First-principles data

According to hybrid DFT (HSE06), ScCuIn (P-62m) (remark: doubtful: it includes the strain energy of another functional's geometry) has a formation energy per atom of -0.4 eV atom⁻¹.
According to mBEEF, RaPtBr6 (R-3m) has a formation energy per atom of -1.2 eV atom⁻¹.
According to MACE-MPA-0 (machine-learned potential), HfTa2Zr3GaBi2 (Amm2) has a formation energy per atom of -0.2 eV atom⁻¹.
At the DFT (r2SCAN) level, Hf2In4Ga (P4/mbm) shows a formation energy per atom of -0.3 eV atom⁻¹.
According to DFT-PBEsol, RhCo₃ (Pm-3m) has a formation energy per atom of 0.1 eV atom⁻¹.
According to r2SCAN+SOC, W₃Ta₃Al₂ (Pmm2) has a formation energy per atom of -0.1 eV atom⁻¹.
According to r2SCAN+D3(BJ), Mg₂Al₂Se₃Te₂ (P-3m1) has a formation energy per atom of -1.0 eV atom⁻¹.
At the r2SCAN+D3(BJ) level, HfZr₂Se₃Te₃ (Cm) shows a formation energy per atom of -1.3 eV atom⁻¹.
According to DFT-PBEsol, Au₃Cu (Pmmm) has a formation energy per atom of 0.0 eV atom⁻¹. When Au3Cu (phase not stated) is measured, the formation enthalpy is -16.1 kJ/mol (298 K).
At the hybrid DFT (HSE06) level, BaAl2Se2Te2 (Cccm) shows a formation energy per atom of -1.3 eV atom⁻¹.
According to PET-OMAD-S (machine-learned potential), Ti₄SiC₂ (Cmcm) has a formation energy per atom of -0.9 eV atom⁻¹.
According to hybrid DFT (HSE06), V4InAlC2 (P-6m2) (remark: doubtful: it includes the strain energy of another functional's geometry) has a formation energy per atom of -0.5 eV atom⁻¹.
According to r2SCAN+rVV10, ordered W₀.₄Mo₀.₆SSe (Cm) has a formation energy per atom of -0.9 eV atom⁻¹.
At the DFT (LDA) level, an atomically thin sheet of Ag₂MoBr₆ (R-3) (1-layer) (remark: doubtful: it includes the strain energy of another functional's geometry) shows a formation energy per atom of -0.6 eV atom⁻¹.
According to DFT (r2SCAN), Mg4CuAu2Ge (C2/m) has a formation energy per atom of -0.3 eV atom⁻¹.
At the optPBE-vdW level, CdHgIn8Sb8Se2 (Cm) shows a formation energy per atom of -0.1 eV atom⁻¹.